Simulation summary

crystal & symmetry & case & theory & remark & electron band mass [m_e] \\
\hline
In2Ga3P4As & Cm, No. 8 & - & r2SCAN+SOC & - & 0.09 \\
MgPSe3 & R-3, No. 148 & 2D sheet, 2 layers & MVS & - & 0.43 \\
Cu2In2SiGeSe8 & C2 & - & r2SCAN meta-GGA & - & 0.18 \\
BaI4 & P-1, No. 2 & - & HISS & doubtful & 1.71 \\
InSiTeS2 & - & 2D sheet & r2SCAN meta-GGA & - & 0.54 \\
CsClF & I4/mmm, No. 139 & - & SOGGA & - & 1.92 \\
Cd2ZnSeTe2 & I-4m2, No. 119 & - & TASK & - & 0.14 \\
Te5S & P1, No. 1 & - & HSE06+D3(BJ) & - & 0.11 \\